Computed values

Calculations on marcasite-type RuP2 (space group Pnnm, no. 58) (under biaxial strain of +3% in the (100) plane, other dimensions fixed) with DFT-PBEsol yield an average nearest-neighbor distance ⟨dNN⟩ of 2.316 Å, a shortest Ru nearest-neighbour distance of 2.394 Å and a longest center-to-vertex distance in the Ru coordination polyhedron of 2.395 Å.
With DFT-PBEsol, we obtain for a two-dimensional crystal of PbSb2Te4 an average nearest-neighbor distance ⟨dNN⟩ of 3.056 Å, a height difference Δz between the highest and lowest atoms of 11.12 Å, a cell length a of 4.308 Å and an average distance from the Sb site to its 6 nearest neighbors of 3.062 Å.
Calculations on a two-dimensional crystal of WMoTe2S2 (in-plane εxx = εyy = +4.8%) with DFT-PBE yield an average nearest-neighbor distance ⟨dNN⟩ of 2.569 Å, a height difference Δz between the highest and lowest atoms of 3.366 Å, a shortest S nearest-neighbour distance of 2.393 Å and a longest center-to-vertex distance in the S coordination polyhedron of 2.437 Å.
Calculations on B2 MnZn (space group Pm-3m) (+1.6% biaxial strain in the (001) plane, other dimensions held) with DFT-PBE yield an average nearest-neighbor distance ⟨dNN⟩ of 2.645 Å, a shortest Zn nearest-neighbour distance of 2.645 Å and a longest center-to-vertex distance in the Zn coordination polyhedron of 2.645 Å.
Calculations on Au2WS4 (space group P-42m, no. 111) (+3% axial strain along [110] at fixed cross-section) with PBE+D3(BJ) yield an average nearest-neighbor distance ⟨dNN⟩ of 2.331 Å, a shortest W nearest-neighbour distance of 2.269 Å and a longest center-to-vertex distance in the W coordination polyhedron of 2.270 Å.
With DFT-PBE, we obtain for Ga5AlP4As2 (space group P3m1, no. 156) (+1.6% axial strain along [11-20] at fixed cross-section) an average nearest-neighbor distance ⟨dNN⟩ of 2.380 Å, a shortest Al nearest-neighbour distance of 2.427 Å and a longest center-to-vertex distance in the Al coordination polyhedron of 2.540 Å.
With DFT-PBEsol, we obtain for a sheet of WSeTe an average nearest-neighbor distance ⟨dNN⟩ of 2.591 Å, a height difference Δz between the highest and lowest atoms of 3.489 Å, a cell length a of 3.378 Å and an average distance from the W site to its 6 nearest neighbors of 2.618 Å.
With DFT-PBE, we obtain for NaBiNb2O6 (space group P4mm, no. 99) (using the NaBiZr2O6 cell parameters) an average nearest-neighbor distance ⟨dNN⟩ of 2.061 Å and an average distance from the Nb site to its 6 nearest neighbors of 2.118 Å.
With DFT-PBE, we obtain for CaCuOSe (space group Pmmm, no. 47) (using the CaCuOS cell parameters) an average nearest-neighbor distance ⟨dNN⟩ of 2.264 Å and an average distance from the Se site to its 2 nearest neighbors of 2.242 Å.
Calculations on CdMg3Sn2O8 (space group Imm2, no. 44) (shear strain of +0.75% between the [010] and [100] directions) with DFT-PBEsol yield an average nearest-neighbor distance ⟨dNN⟩ of 2.057 Å, a shortest O nearest-neighbour distance of 2.032 Å and a longest center-to-vertex distance in the O coordination polyhedron of 2.178 Å.
Calculations on a two-dimensional crystal of MoTe2 (in-plane εxx = εyy = +2.4%) with DFT-PBEsol yield an average nearest-neighbor distance ⟨dNN⟩ of 2.722 Å, a height difference Δz between the highest and lowest atoms of 3.549 Å, a shortest Te nearest-neighbour distance of 2.722 Å and a longest center-to-vertex distance in the Te coordination polyhedron of 2.722 Å.
Calculations on Mg3PdCu8 (space group P-4m2) (+4.5% shear strain between [100] and [001]) with DFT-PBEsol yield an average nearest-neighbor distance ⟨dNN⟩ of 2.518 Å, a shortest Cu nearest-neighbour distance of 2.390 Å and a longest center-to-vertex distance in the Cu coordination polyhedron of 2.936 Å.
With DFT-PBEsol, we obtain for InCu2 (space group P6/mmm) (on the lattice of LaCu2) an average nearest-neighbor distance ⟨dNN⟩ of 2.680 Å and an average distance from the In site to its 12 nearest neighbors of 3.100 Å.
With DFT-PBEsol, we obtain for a two-dimensional crystal of In6TeS5 (uniaxial Δa/a0 = +0.75%, with a the shortest lattice vector) an average nearest-neighbor distance ⟨dNN⟩ of 2.544 Å, a height difference Δz between the highest and lowest atoms of 5.489 Å, a shortest S nearest-neighbour distance of 2.509 Å, a longest center-to-vertex distance in the S coordination polyhedron of 2.535 Å and an in-plane transverse strain of -0.209 %.
Calculations on Mn2CoAu (space group P4/mmm) (+5.4% shear strain between [110] and [001]) with DFT-PBEsol (remark: not the ground state) yield an average nearest-neighbor distance ⟨dNN⟩ of 2.492 Å, a shortest Co nearest-neighbour distance of 2.437 Å and a longest center-to-vertex distance in the Co coordination polyhedron of 2.562 Å.
Calculations on Ga4Se3S (space group P3m1) (+2% biaxial strain in the (0001) plane, other dimensions held) with PBE+D3(BJ) yield an average nearest-neighbor distance ⟨dNN⟩ of 2.461 Å, a shortest Ga nearest-neighbour distance of 2.418 Å and a longest center-to-vertex distance in the Ga coordination polyhedron of 2.494 Å.